Calculated properties

* the gas-phase dissociation SeMePh⁺ → SeMe⁺ + Ph: ωB97M-V//ωB97X-D3(BJ) (remark: not checked against measurements) 0 K dissociation energy 4.26 eV
* the gas-phase dissociation PdH(hfac)⁺ (rearranged) → Pd(hfac)⁺ + H, hfac: hexafluoroacetylacetonato: ωB97M-V//ωB97X-D3(BJ) (remark: not checked against measurements) 0 K dissociation energy 3.59 eV
* gas-phase dissociation Co(EtCp)F⁻ → CoF + EtCp⁻: ωB97M-V//ωB97X-D3(BJ) (remark: not checked against measurements; a ground state's spin is unsure; spin-contaminated) 0 K dissociation energy 3.00 eV
* gas-phase dissociation Hf(NMe2)(OEt)⁺ → Hf(OEt) + NMe2⁺ (rearranged): ωB97M-V//ωB97X-D3(BJ) (remark: not checked against measurements) 0 K dissociation energy 3.60 eV